Computed values

HSE06-D3(BJ)//r2SCAN+rVV10 run on stepped Si(001)-(2×1) with rebonded SB steps, H-terminated except at the reaction site, reaction SiH2Cl* + H* → SiH2* + HCl(g) (elimination from an adsorbed fragment; the group's Cl leaves with the other site's H, and its Si atom bonds to that site) at two neighbouring rebonded atoms at a step's foot (Si-SiH2Cl and Si-H), 4.73 nm² cell (remark: not checked against measurements) finished: activation barrier = 2.86 eV, reverse barrier from the adsorbed products = 1.04 eV